Computed values

Within r²SCAN+rVV10, the etch step Cl2(g) → Cl (on the site's neighbour Si) + Cl (on the site's own Si), with the surface's Si-Si parted (the first reaction of Cl2 near the Si-Si back bond of (*Si)(*SiH)2SiH) on slab of Si(110) whose top-layer atoms are each capped with one H (1.25 nm² slab model) is found to have a change Δp in the outward component of the cell's electric dipole moment from the starting surface to the activated complex of -0.73 e Å, a Hirshfeld partial charge on the reacting silicon in the transition state of 0.09 e and a dipole change Δμ per cell along the outward surface normal (adsorbed-product state minus starting surface) of -0.21 e Å.
Within r²SCAN+rVV10, the etch step (*CH2)Si(CH3)3 + HCl(g) → *CH3 + SiCl(CH3)3(g) (HCl breaking the last Si-C back bond) on OH-terminated SiO2(101) (α-cristobalite, single silanols, 4.9 OH nm⁻²) (1.63 nm² slab model) is found to have an outward dipole difference per cell, μ_final − μ_initial, between the surfaces after and before the step, with any gaseous product desorbed of 0.00 e Å.